SiO2(101) (α-cristobalite, 4.9 NH2/nm²), band of the scissor of NH2 bonded to Si (one mode per cell) at the reacting site after the step N-H* + Hf(NEtMe)4 → N-Hf(NEtMe)3* + HNEtMe, 1.6 nm² cell / r2SCAN+rVV10 (remark: one of several forms of this termination; the product may have lower forms) / share of the assigned vibration in the band: 80 %
Si(100)-(2×1), with one NH2 and one H on each dimer, and every NH2 on the same side of the row, band of the bend of NH bonded to Hf and Si (mixed with the wag of NH2 bonded to Si; the lower in wavenumber of 2 such; one mode per cell) at the reacting site after the step N-H* + HfCl4 → N-HfCl3* + HCl, 1.2 nm² cell / r2SCAN+rVV10 (remark: the product may have lower forms) / share of the assigned vibration in the band: 64 %